thallium nickel chloride (TlNiCl₃) (space group #62) by r2SCAN+U+rVV10 => mass density 5.36 g/cm³, signed distance to the hull of all other phases (positive above) -8 meV atom⁻¹
ThMn2SnC (space group Cmcm) by DFT-r2SCAN => net spin moment 0.00 μ_B/atom
sodium holmium oxide (NaHoO₂) (space group #166) by optB86b-vdW => volume per atom 13.6 Å³/atom
barium hafnium titanium oxide (Ba₂HfTiO₆) (space group #225) by DFT-r2SCAN => volume per atom 13.6 Å³/atom